Task: estimate the DFT-r2SCAN result for phosphorus replacing carbon in PdNa2C2 (P-3m1, no. 164) (1 in 12).
Answer: lattice constant a 4.478 Å, lattice constant c 5.339 Å, mean distance from the doped site to its nearest neighbour 1.590 Å and change in volume per atom 3.742 %

Q: What does rSCAN give for nitrogen replacing carbon in Hf2CSn MAX phase (P63/mmc, no. 194) (25% N)?
A: The density of states within about 0.4 eV of the Fermi level is 0.344 states/eV per atom.

Task: estimate the PBEsol+D3(BJ) result for Bi3As5 (R3m, no. 160) (remark: doubtful: it includes the strain energy of another functional's geometry).
Answer: energy of mixing from Bi and As in the R-3m structure 15.83 meV/atom

Q: What does DFT-r2SCAN give for a (001) film of CuAl (about 13 Å thick (on the ordered crystal's own axes), with Ag for the outermost Cu)?
A: The work function is 4.17 eV.

Q: What does r2SCAN+D3(BJ) give for Sn2ZrS3Se3 (Cm, no. 8)?
A: The lattice constant a is 19.55 Å, the lattice constant b is 3.740 Å, the lattice constant c is 6.099 Å, the density is 4.931 g/cm³, the mean distance to the nearest neighbour is 2.601 Å and the β of the conventional cell is 91.18 °.

Task: estimate the DFT-PBEsol result for a neutral nitrogen vacancy (site 1 of 4) in Al3GaN4 (Cm, no. 8) (under -2.25% of biaxial strain in the (001) plane ({10-11} on the underlying hexagonal axes), 32-atom cell, from the pure elements).
Answer: formation energy 5.74 eV

Q: What does HSE06@PBE give for SnHfO4 (P-421m, no. 113)?
A: The calculated band gap is 4.06 eV.

Task: estimate the HSE06@PBE result for HgTe (P3221, no. 154).
Answer: calculated smallest direct gap 1.030 eV
In experiments on HgTe (F-43m), the band gap is 0.0 eV (300 K).

Q: What does PET-MAD-S 1.6 (machine-learned potential) give for Zn4CdS4Te (Cm, no. 8)?
A: The volume is 22.4 Å³/atom.

Q: What does DFT-PBEsol give for Al3ScO6 (R3, no. 146)?
A: The volume is 9.2 Å³/atom.

Task: estimate the DFT-PBE result for Pb5S4Te (R-3m, no. 166).
Answer: calculated band gap 0.55 eV

Q: What does rVV10 give for cadmium replacing indium (4-fold site) in In2Zn3Te6 (P3m1, no. 156) (1 in 6)?
A: The substitution energy is -0.17 eV.

Q: What does DFT-PBEsol give for Zr2MgO5 (Cmcm, no. 63)?
A: The calculated band gap is 4.35 eV.

Q: What does DFT-PBE give for AuPtBa2As2 (P-6m2, no. 187) (remark: doubtful: it includes the strain energy of another functional's geometry)?
A: The formation energy is -0.97 eV/atom.

Task: estimate the DFT-PBEsol result for Fe substituting for Cu in CuCr2Se4 (I41/amd) (1 in 4) (remark: doubtful: the average over energy may be far from the value at the Fermi level itself, and can even change the other way).
Answer: density of states within about 0.4 eV of the Fermi level 0.410 states/eV per atom

Q: What does DFT-PBE give for germanium replacing aluminum in Al2YLaO6 (Imm2, no. 44) (1 in 8)?
A: The lattice constant a is 5.381 Å, the lattice constant b is 7.504 Å, the lattice constant c is 5.393 Å, the mean distance from the doped site to its 6 nearest neighbours is 1.920 Å and the change in volume per atom is 0.765 %.

Task: estimate the PBEsol+D3(BJ) result for a (100) film of InGaAs2 (about 12 Å thick ({11-20} on the underlying hexagonal axes)).
Answer: electron affinity 4.11 eV

Task: estimate the PET-OMat-S (machine-learned potential) result for a Nb2CN(100) slab (C2/m, no. 12) (13.4 Å film).
Answer: surface energy 1.07 J/m2

Task: estimate the DFT-PBEsol result for neutral interstitial phosphorus in Al2BP3 (I-4m2, no. 119) (30-atom cell).
Answer: calculated gap between filled and empty levels 0.000 eV

Q: What does SevenNet-l3i5 (machine-learned potential) give for a neutral titanium vacancy in Ti4LaSr2NaO12 (P-42m, no. 111) (40-atom cell, from the pure elements)?
A: The formation energy is 14.24 eV.

Q: What does revPBE give for a (11-20) film of NiAs (about 7 Å thick, with Co for the outermost Ni)?
A: The density of states within about 0.2 eV of the Fermi level is 0.599 states/eV per atom.

Q: What does DFT-PBE give for Al3Ga2ScN6 (C2/m, no. 12)?
A: The mean electronic relative permittivity is 7.069.

Task: estimate the DFT-r2SCAN result for an A-type Y2O3(0001) slab (P-3m1, no. 164) (17.4 Å film).
Answer: surface energy 0.91 J/m2
As measured, Y2O3 (cubic, Ia-3) has a mean surface energy of 1.66 J/m² (surface enthalpy).

Task: estimate the DFT (LDA) result for a B2 AlRh(110) slab (Pm-3m, no. 221) (8.5 Å film) (remark: doubtful: it includes the strain energy of another functional's geometry).
Answer: surface energy 2.35 J/m2

Task: estimate the DFT-PBEsol result for a HfZrO4(010) slab (P21/m, no. 11) (3.4 Å film).
Answer: calculated smallest direct gap 4.264 eV

Q: What does HSE06@PBE give for a rutile GeO2(100) slab (17.7 Å film)?
A: The calculated band gap is 3.65 eV.
When bulk GeO2 (rutile, P42/mnm) is measured, the band gap is 4.68 eV.

Q: What does optB86b-vdW give for Ti2SiGe (C2/m)?
A: The density of states within about 0.4 eV of the Fermi level is 0.575 states/eV per atom.

Q: What does PBE+D3(BJ) give for an AlInPAs(11-20) slab (R3m, no. 160) (12.2 Å film)?
A: The ionization energy is 5.02 eV.

Q: What does DFT (LDA) give for a neutral Ge-on-Hf antisite in HfGeO4 (C2/c) (24-atom cell, from the pure elements) (remark: doubtful: it includes the strain energy of another functional's geometry)?
A: The formation energy is 8.13 eV.

Task: estimate the PET-MAD-S 1.6 (machine-learned potential) result for Ga3AlIn2N6 (P31m).
Answer: formation energy -0.61 eV/atom

Q: What does PET-OMAD-S (machine-learned potential) give for WTi2Si5Ge (C2, no. 5)?
A: The formation energy is -0.54 eV/atom.

Q: What does MACE-MPA-0 (machine-learned potential) give for Pb3SeTe2 (I4/mmm, no. 139)?
A: The formation energy is -0.46 eV/atom.